Simulation summary

Calculations on t-phase HfO₂ (space group P42/nmc) with 18.8 cation% Ge (unstressed, disorder represented by a single Hf₂₆Ge₆O₆₄ quasirandom cell) with HSE06 (remark: the same calculation in r2SCAN+rVV10 missed its lab check; the tetragonal cell is distorted, and is tetragonal only on average) yield a mean static relative permittivity at constant strain of 23.0, a lowest principal clamped static permittivity ε^S of 16.4, an intermediate principal static dielectric constant at constant strain of 22.5 and an ε_max^S (static, largest principal value) of 30.2.

Calculations on the removal of one surface atom as TiF4(g) on bare anatase TiO₂(101) after fluorine-for-oxygen substitution (3.4 O nm⁻² replaced, F:O exchange ratio 2:1) (1.16 nm² surface cell) with RPBE//r2SCAN+rVV10 (remark: not checked against measurements; an upper bound) yield an energy of removal at the most favourable site found, using surface ligands where any are needed of 1.20 eV.

Calculations on rutile-phase TiO₂ containing 1 In and 1 V in place of Ti atoms per 8 formula units (space group P1, lowest-energy configuration sampled, fully relaxed at zero pressure, a ≤ b in the parent rutile frame) with PBEsol (remark: not checked against measurements; undoped rutile TiO2 comes out much too soft; includes local shifts around the defects) yield a polar displacement parallel to a averaged over titanium sites of 0.006 Å, a mean polar off-centring of titanium along the b axis of 0.038 Å and an average c-axis polar displacement of titanium atoms of 0.018 Å.

Calculations on a Zn atom (neighbours O at 1.93, 1.93, 2.04 and 2.05 Å; H at 1.74 Å; nearest metal In at 2.90 Å; 1.74 Å from the defect) at interstitial H (charge 0; as H on metal; nearest metals Zn at 1.7 Å, In at 2.4 Å, Ga at 2.5 Å, Ga at 2.6 Å and In at 3.0 Å) in a-InGaZnO₄ obtained at a quenching rate of 3 K ps⁻¹ with r²SCAN (remark: a learned potential made the glass; the isotropic part lacks core polarization; this form is never the stable one in HSE06) yield an isotropic ⁶⁷Zn hyperfine coupling constant of -66.5 MHz, a smallest-magnitude principal value of the ⁶⁷Zn hyperfine tensor of -47.2 MHz, an intermediate-magnitude ⁶⁷Zn A-tensor principal component of -70.2 MHz and a largest-magnitude principal value of the ⁶⁷Zn hyperfine tensor of -82.0 MHz.

Calculations on MoF6 adsorbed on a full inhibitor layer of aniline (bound by aniline → C6H6N* + ½ H2; 4.5 per nm²) on clean TiN(100) (at a gas pressure of 10 Pa, in a 1.78 nm² simulation cell) with transition-state theory on optB88-vdW//r2SCAN+rVV10 (remark: not checked against measurements; it binds more strongly between the inhibitors; the adsorbed precursor is ionized, so this holds only at about one per cell; with estimated vibrations) yield a base-10 logarithm of the equilibrium fractional coverage of the intact adsorbate at 400 °C, without reactions of -4.0.

With CCSD(T)//ωB97X-D3(BJ), we obtain for the gas-phase dissociative electron attachment e⁻ + AlMeCl → AlMe + Cl⁻ (remark: not checked against measurements) an E_th (thermochemical, 0 K) of 0.02 eV.

With PBEsol, we obtain for the band of the bend of SiH bonded to Ge and two Si (mixed with the bend of SiH bonded to three Si; 3 modes per cell) at the reacting site before the step SiH2Cl2(g) → SiHCl2* + H* (at two bonded surface atoms (bare Ge and bare Ge)) on otherwise H-covered Si(110) (1.3 nm² cell) (remark: not checked against measurements; rough, from few k-points) an I_IR per cell (in-plane, x + y) of 830 km/mol.

With optB88-vdW//rev-vdW-DF2, we obtain for the reaction CCHCHC* → CHCHC* + C* on Ru(10-11) (remark: the same calculation in rev-vdW-DF2 missed its lab check) an activation energy (E_a) relative to the adsorbed reactant state of 1.41 eV.

Calculations on the reaction Zr(OCH3)4* → Zr vacancy + Zr(OCH3)4(g) at a top Zr atom (originally bonded to 6 F) on beta-ZrF₄ (100) (1.54 nm² surface cell) with HSE06-D3(BJ)//r2SCAN+rVV10 (remark: not checked against measurements; a state may be metastable) yield an etch product desorption energy of 3.72 eV.

Calculations on initially bare bixbyite-type In₂O₃(111) after O → 2 Cl exchange at 1.7 O sites per nm² (1.78 nm² surface cell) with r2SCAN+rVV10 yield a mean net atomic charge (Bader) of added Cl with 2 In neighbours of -0.66 e and a mean bonded Cl-In interatomic distance, added Cl attached to 2 In of 2.644 Å.

Calculations on brookite TiO2 with 1 Be for Ti and 1 O vacancy in 16 formula units (lowest arrangement found, stress-free) with LDA (remark: the same calculation in r2SCAN+rVV10 missed its lab check; the rutile cell is partly reconstructed; the rutile cell can't hold a distortion that may lower it; the brookite cell is partly reconstructed; these methods wrongly put other TiO2 phases below rutile; the brookite cell's phonons weren't tested) yield a ΔE_tot w.r.t. the rutile-type phase of -12.1 meV per formula unit.

Calculations on Gd-doped antipolar orthorhombic Pbca ZrO₂ with 6.25% Gd on the cation sites and 1.56% charge-compensating O vacancies on the O sites (on a (001) polar-phase template at -2% epitaxial strain, in its own energetically favored orientation, one Zr₃₀Gd₂O₆₃ quasirandom configuration) with r²SCAN (remark: not checked against measurements) yield a short lattice constant of the pseudocubic cell of 4.997 Å, an intermediate edge length of the pseudocubic cell of 5.186 Å and a length of the longest pseudocubic cell edge of 5.297 Å.

Calculations on the reaction Hf-O + HF → Hf-F + H-O of one molecule with one Hf-O bond in amorphous-phase Hf₂Si₂O₅N₂ (at one 1.89 Å bond picked as typical, with the attacked Hf bonded to 3 O and 2 N, and the leaving O to 1 Si and 1 Hf at an angle of 157° to the bond) with PBE0-D3(BJ) on r2SCAN+rVV10 geometries (remark: barely checked against measurements; a learned potential made the glass; probably about 0.2 eV too low, to judge by coupled cluster on molecules; the search is unsure in glasses with a metal; the attacked bond doesn't fully break) yield a TS energy (relative to the isolated molecule and bare glass) of 0.47 eV and a barrier to reaction from the molecule's energetically most favourable state beside the bond of 0.95 eV.

With PW6B95-D3(BJ)//ωB97X-D3(BJ), we obtain for the gas-phase ligand exchange TiCpCl3 + Al(CH3)3 → Ti(CH3)CpCl2 + Al(CH3)2Cl (remark: not checked against measurements) an enthalpy change of the reaction at 298 K of -8.4 kJ/mol.

With r2SCAN on HSE06 geometries, we obtain for the O vacancy next to the O vacancy in α-Al₂O₃ [R3̄c, rhombohedral] (charge +1, spin 1/2, about Ci symmetry, nucleus: O with 4 Al at 1.85 to 2.00 Å, 1.95 Å from the atom with the most spin, mean of 2 alike) (remark: in a test radical the isotropic part was over 25% off the all-electron value) an isotropic part of the ¹⁷O hyperfine tensor of -24.5 MHz and an axial component of the ¹⁷O hyperfine tensor, (A∥ − A_iso)/2 of -3.87 MHz.

With r²SCAN, we obtain for a Ti vacancy in a stack of monoclinic HfO2(010) between TiN(001) electrodes (in the electrode, 4.2 Å from interface 1, coordinated by 6 N, 9.4×10¹³ cm⁻²) (remark: one site in one model; not checked against measurements) a formation energy at the electrode's Fermi level (against hcp Ti) of 3.33 eV.

Calculations on the reaction O-H* + Ru(EtCp)(NC4H4) → O-Ru(NC4H4)* + EtCpH (Ru(EtCp)(NC4H4) = (ethylcyclopentadienyl)(pyrrolyl)ruthenium) on a-SiO₂ with an OH site density of 4.1 sites/nm² (at a gas pressure of 10 Pa, in a 1.45 nm² simulation cell) with transition-state theory on r2SCAN+rVV10 (remark: this method missed its lab check on sticking probabilities; a lower path may exist; an upper limit; one patch of a glass that a learned potential made; the adsorbed and transition states count from slightly different forms of the surface; the product can fall back, so it assumes a further step that takes 1 s; the reference surface relaxed to a lower form; the slab has a lower form; with estimated vibrations) yield a common logarithm of the net per-site reaction rate in s⁻¹ at 150 °C, competition from other reactions ignored of -18.7, a common logarithm of the net per-site reaction rate in s⁻¹ at 250 °C, competition from other reactions ignored of -14.3, a common logarithm of the net per-site reaction rate in s⁻¹ at 350 °C, competition from other reactions ignored of -11.6 and a common logarithm of the net per-site reaction rate in s⁻¹ at 450 °C, competition from other reactions ignored of -9.7.

Calculations on SiClF₃(ads) → SiF₃(ads) + Cl(ads) on Si-terminated RhSi(011) (MnP type, axes b < a < c) with harmonic transition-state theory on r2SCAN+rVV10//rev-vdW-DF2 (remark: the same calculation in rev-vdW-DF2 missed its lab check on barriers) yield a log10(k_1/s⁻¹), forward step, T = 200 °C of 4.7, a log10(k_1/s⁻¹), forward step, T = 300 °C of 6.0, a log10(k_1/s⁻¹), forward step, T = 400 °C of 6.9, a base-10 logarithm of the per-site reverse rate constant in s⁻¹ at 300 °C and unit coverages of -5.2 and a log10 of the reactive sticking probability at 300 °C of -6.7.

Calculations on gaseous MnF⁺ (sextet, cation of: manganese monofluoride) with ωB97X-D3(BJ) yield a net atomic charge of manganese in the Hirshfeld scheme of 1.22 e, a net atomic charge of fluorine in the Hirshfeld scheme of -0.22 e, a Hirshfeld ρ_s(Mn) of 4.80 and a Hirshfeld ρ_s(F) of 0.20.

Calculations on HI on unpassivated, bare Co(0001) (associative (non-dissociative) adsorption at 1.19 nm⁻²) with r2SCAN+rVV10 (remark: at best metastable, as a reacted form is lower in r2SCAN+rVV10) yield a min. d(I–Co), adsorbate I to surface Co of 2.66 Å and a largest change in d(I–H) from the free to the adsorbed molecule of 0.059 Å.

Calculations on the reaction O-H* + Hf(NO3)4 → O-Hf(NO3)3* + HNO3 on hydroxylated monoclinic ZrO₂ (1̄11) surface with a bridging OH density of 4.5 nm⁻² (at a gas pressure of 10 Pa, in a 1.33 nm² simulation cell) with transition-state theory on HSE06-D3(BJ)//r2SCAN+rVV10 (remark: r2SCAN+rVV10 missed its lab check on sticking probabilities; a higher saddle may lie on the way; a lower path may exist; includes a rearrangement of the surface; the adsorbed molecule has a nearly broken bond; the saddle may be that of another motion) yield a common logarithm of the net per-site reaction rate in s⁻¹ at 150 °C, competition from other reactions ignored of -11.0, a common logarithm of the net per-site reaction rate in s⁻¹ at 250 °C, competition from other reactions ignored of -5.3, a common logarithm of the net per-site reaction rate in s⁻¹ at 350 °C, competition from other reactions ignored of -1.6 and a common logarithm of the net per-site reaction rate in s⁻¹ at 450 °C, competition from other reactions ignored of 0.7.

With transition-state theory on PBE0-D3(BJ), we obtain for the gas-phase reaction Ge(OMe)4 → GeH(OMe)3 + HCHO (remark: not checked against measurements) a log10 of the first-order rate coefficient at the high-pressure limit, in s⁻¹, at 200 °C of -15.7, a log10 of the first-order rate coefficient at the high-pressure limit, in s⁻¹, at 300 °C of -10.5 and a log10 of the first-order rate coefficient at the high-pressure limit, in s⁻¹, at 400 °C of -6.9.

Calculations on the reaction O-H* + HfCpCl3 → O-Hf(C5H5)Cl2* + HCl (HfCpCl3 = trichloro(cyclopentadienyl)hafnium) on amorphous WO₃ surface bearing 4.1 OH groups per square nanometer, a model of the native oxide on W metal (at a gas pressure of 10 Pa, in a 1.46 nm² simulation cell) with transition-state theory on optB88-vdW//r2SCAN+rVV10 (remark: r2SCAN+rVV10 missed its lab check on sticking probabilities; a lower path may exist; one patch of a glass that a learned potential made) yield an Arrhenius activation energy E_a with the adsorbed state as initial state, T = 250 °C of 0.55 eV, a log10 of the surface reaction rate constant relative to the adsorbed state, k in s⁻¹, T = 250 °C of 6.2, a log10 of the reverse rate constant in s⁻¹ at 250 °C of 11.0 and a log10 of the reactive sticking probability at 250 °C of -0.7.

With rev-vdW-DF2, we obtain for one Ir atom on free-standing monolayer 1H-NbS2 with one S vacancy in the upper face (where it lands from below) a net Bader charge of Ir of -0.12 e, an atomic moment of iridium by Hirshfeld analysis of 0.00 μ_B, a net spin moment of 0 μ_B, a d_min(Ir–S) of 2.19 Å and a d_min(Ir–Nb) of 2.67 Å.